Calculated properties

the aqueous oxidation of the Si-Si bond of SiH(SiH3)2-SiH3 (a cluster model of silicon) by H2O2 with H3O⁺ (one-step oxidation by 1 molar preassociated etchant with 3 added explicit waters) was studied in ωB97M-V/C-PCM//B3LYP-D4 (remark: this method missed its lab check), where its free energy of the pre-reaction complex with respect to the isolated reactants at 25 °C equals 29.5 kJ mol⁻¹, its Gibbs energy of the transition state relative to the separated reactants (2 Si-O bonds form, Si-Si breaks, O-O breaks and 2 H transfers, 25 °C) equals 141.2 kJ/mol and its Gibbs energy ΔG of the post-reactive complex relative to the reactants at infinite separation (25 °C) equals -470.8 kJ mol⁻¹.